First-principles data

SrAl₂O₄ (P2₁/c) by r2SCAN meta-GGA => formation energy -3.33 eV atom⁻¹ [measured: SrAl2O4 (P21): formation enthalpy -554.98 kcal/mol (298 K)]
K₄Ni₃O₆ (P1) by r2SCAN+U => formation energy -1.31 eV atom⁻¹
Sc4V23HgGe24 (C2) by r2SCAN meta-GGA => formation energy -0.42 eV atom⁻¹
La7Ga16OsO36 (Cm) by r2SCAN meta-GGA => formation energy -2.47 eV atom⁻¹
Ga2AlAsTe3 (P2221) by r2SCAN meta-GGA => formation energy -0.45 eV atom⁻¹
Au(NO₂)(NO₃)₄ (P2₁/c) by HSE06+D3 => formation energy -0.14 eV atom⁻¹
TiPtAl (P63/mmc), no spin by r2SCAN meta-GGA => formation energy -0.98 eV atom⁻¹
PbIn₂O₅ (Cmcm) by r2SCAN meta-GGA => formation energy -1.47 eV atom⁻¹
Sr₃(BO₃)₂ (R3̄c) by r2SCAN+rVV10 => formation energy -3.15 eV atom⁻¹
Hf3Al3N (Fd-3m) by r2SCAN meta-GGA => formation energy -0.87 eV atom⁻¹
GaAlTe2Se (Cc) by HSE06 hybrid DFT => formation energy -0.60 eV atom⁻¹
Ca₇InNb₈F₄₈ (P1̄) by r2SCAN meta-GGA => formation energy -3.54 eV atom⁻¹